First-principles data

With HSE06 hybrid DFT, we obtain for germanium on the silicon site in PuRu$_{2}$Si$_{2}$ (I4/mmm) (1 in 10) (remark: doubtful: it includes the strain energy of another functional's geometry) a substitution energy E$_{sub}$ of 0.61 eV.
Calculations on copper on the palladium site (site 3 of 3) in Sr$_{2}$Pd$_{4}$Ge$_{3}$Si (P-4m2) (1 in 16) with DFT (PBEsol) yield a substitution energy E$_{sub}$ of 0.92 eV.